Calculations on Tb7MnBr12 (R-3, #148) with r²SCAN+rVV10 (remark: 4f levels left out; 4f moments left out) yield a rate of change of the band gap with pressure of -116 meV/GPa, a calculated dE_g/d ln V of 2.52 eV, a calculated V(∂Eg^dir/∂V) of 2.25 eV, a volume dependence of the magnetic moment, ∂ln m/∂ln V of 0.27 and a bulk modulus of 21.7 GPa.

Calculations on BaMnWO6 (P312, #149) with r²SCAN+U yield a rate of change of the band gap with pressure of 18.2 meV/GPa, a calculated dE_g/d ln V of -1.74 eV, a calculated V(∂Eg^dir/∂V) of -1.96 eV, a volume dependence of the magnetic moment, ∂ln m/∂ln V of 0.32 and a bulk modulus of 95.6 GPa.

Calculations on triplite LiCu(SO4)F with r²SCAN yield a rate of change of the band gap with pressure of -33.8 meV/GPa, a calculated dE_g/d ln V of 1.80 eV, a calculated V(∂Eg^dir/∂V) of 1.87 eV, a volume dependence of the magnetic moment, ∂ln m/∂ln V of 0.01 and a bulk modulus of 53.3 GPa.

Calculations on SrCuMgF6 (P-31c, #163) with r²SCAN yield a rate of change of the band gap with pressure of -7.7 meV/GPa, a calculated dE_g/d ln V of 0.56 eV, a calculated V(∂Eg^dir/∂V) of 0.50 eV, a volume dependence of the magnetic moment, ∂ln m/∂ln V of 0.00 and a bulk modulus of 72.0 GPa.

Calculations on AuSbSe3 (C2/m, #12) with r²SCAN+rVV10 yield a rate of change of the band gap with pressure of -162 meV/GPa, a calculated dE_g/d ln V of 3.97 eV, a calculated V(∂Eg^dir/∂V) of 1.94 eV and a bulk modulus of 24.6 GPa.

With r²SCAN+U, we obtain for NASICON-type Na3Fe2(PO4)3 (C2/c, #15) a rate of change of the band gap with pressure of 34.9 meV/GPa, a calculated dE_g/d ln V of -3.64 eV, a calculated V(∂Eg^dir/∂V) of -3.63 eV, a volume dependence of the magnetic moment, ∂ln m/∂ln V of 0.01 and a bulk modulus of 104 GPa.

Calculations on CrSn3(PO4)6 (R3, #146) with r²SCAN yield a rate of change of the band gap with pressure of 17.2 meV/GPa, a calculated dE_g/d ln V of -1.05 eV, a calculated V(∂Eg^dir/∂V) of -0.92 eV and a bulk modulus of 60.7 GPa.

With r²SCAN, we obtain for Sr6Pd5O15 (C2, #5) a rate of change of the band gap with pressure of -0.2 meV/GPa, a calculated dE_g/d ln V of 0.02 eV, a calculated V(∂Eg^dir/∂V) of 0.03 eV and a bulk modulus of 96.6 GPa.

Calculations on BaBiSe3 (P212121) with r²SCAN+rVV10 yield a rate of change of the band gap with pressure of -61.6 meV/GPa, a calculated dE_g/d ln V of 2.01 eV and a bulk modulus of 32.6 GPa.

Calculations on ordered Sr0.5Ca0.5VO3 (Pmc2_1, #26) with r²SCAN+U yield a rate of change of the band gap with pressure of -16.1 meV/GPa, a calculated dE_g/d ln V of 2.87 eV, a calculated V(∂Eg^dir/∂V) of 0.31 eV, a volume dependence of the magnetic moment, ∂ln m/∂ln V of 0.71 and a bulk modulus of 178 GPa.

Experiment gives Se (phase not stated) a bulk modulus of 9.1 GPa (298 K, isothermal). With r²SCAN+rVV10, we obtain for Se (P3_221, #154) a rate of change of the band gap with pressure of -113 meV/GPa, a calculated dE_g/d ln V of 1.63 eV, a calculated V(∂Eg^dir/∂V) of 1.95 eV and a bulk modulus of 14.5 GPa.

With r²SCAN+rVV10, we obtain for C26H39Cl2N2O4Sc (C2) a rate of change of the band gap with pressure of -58.9 meV/GPa, a calculated dE_g/d ln V of 0.70 eV, a calculated V(∂Eg^dir/∂V) of 0.30 eV and a bulk modulus of 11.9 GPa.